| compound | system | functional | remark | log10(k/s⁻¹) for barrier crossing at 25 °C | log10(k/s⁻¹) for barrier crossing at 250 °C | log10(k/s⁻¹) for barrier crossing at 600 °C |
|---|---|---|---|---|---|---|
| Si(111), with one H on each top Si atom | etch step (*Si)GeHF2 → *SiF + GeHF(g) (GeHF leaving), 1.15 nm² cell | transition-state theory on HSE06-D3(BJ)//r2SCAN+rVV10 | r2SCAN+rVV10 missed its lab check on barriers | -10.4 | -0.3 | 5.0 |